DFT results

amorphous InGaZnO4 (cooled at 270 K/ps), Zn atom (bonded to 4 O; 3.61 Å from the defect) at an O vacancy holding one H (charge -1; as H on metal; the missing O was bonded to 1 In, 1 Ga and 2 Zn; nearest metals Zn at 1.7 Å, Zn at 1.8 Å, Ga at 1.8 Å, In at 2.6 Å and Zn at 3.3 Å) | r2SCAN meta-GGA (remark: such values missed their lab check; a learned potential made the glass; it may ionize in a larger cell; metals trap two of the electrons, and in HSE06 such forms are almost never as stable as charge +1) | quadrupole coupling C_Q of ⁶⁷Zn 19.2 MHz | field-gradient asymmetry η 0.35